We ran r2SCAN+rVV10 on a free-standing (101) slab of polar orthorhombic (Pca21) Hf0.5Zr0.5O2 with 8 cation layers (polarization along the c axis, alternating Hf/Zr layers, OH⁻ added to the positive side and H⁺ to the negative side, 1 of each per 37 Å² surface cell) (remark: not checked against measurements) and found that its surface energy per unit area (mean of both faces, relative to the crystal and free H2O at 0 K) is 1.47 J/m^2, its energy with respect to the bulk monoclinic (P21/c) phase and isolated H2O at 0 K is 459.3 meV per cation, its polymorph energy of the bulk from which the slab was cut, measured from the monoclinic (P21/c) bulk is 38.7 meV per cation and its reaction energy relative to the bare film per pair of charges added to the surfaces, with uptake of H2O (negative if favorable) is -3.410 eV.